Calculated properties

bare (001)-oriented C54 TiSi₂ compared to amorphous SiO₂ having 4.1 OH sites per square nanometer, initial uptake of HfCl4 after the inhibitor aniline (100 Pa; a full layer wherever it stays), P_prec = 10 Pa / transition-state theory on rev-vdW-DF2//r²SCAN+rVV10 (no better than guessing on published processes) (remark: this method missed its lab check on sticking probabilities; first steps on ideal surfaces, not a film's selectivity; one patch of a glass that a learned potential made; the limits are for a further step that takes 1 s or no time; the slab has a lower form; this approach missed its lab check on selectivity; uptake on TiSi2(001) is rough) / lower limit of log10 of the uptake rate on TiSi2(001) over that on SiO2 (150 °C) -37.0 / lower limit of log10 of the uptake rate on TiSi2(001) over that on SiO2 (250 °C) -32.9 / lower limit of log10 of the uptake rate on TiSi2(001) over that on SiO2 (350 °C) -29.8 / upper limit of log10 of the uptake rate on TiSi2(001) over that on SiO2 (150 °C) -21.8 / upper limit of log10 of the uptake rate on TiSi2(001) over that on SiO2 (250 °C) -18.2 / upper limit of log10 of the uptake rate on TiSi2(001) over that on SiO2 (350 °C) -15.3